According to r2SCAN with HSE06 band edges, interstitial Cr in ZnInGaO4 [R3m] (remark: a lower state may be missing; less sure for a partly filled d or f shell; a charge may not be stable; an unsure finite-size correction; the carriers may be the host's own; the host's gap may be too narrow; the guest may have taken a host atom's site) has a transition level (5+/4+) above Ev of 0.24 eV and a transition level (5+/4+) below Ec of 2.79 eV. According to r2SCAN meta-GGA, interstitial O in α-quartz SiO2 [P3221] (in its lowest form at each charge) (remark: not checked against measurements) has a relaxation volume (charge state -1, electron reservoir at the VBM) of 9.0 Å³ and a charge-state -1 relaxation volume, Fermi level pinned to the conduction band edge of -5.9 Å³.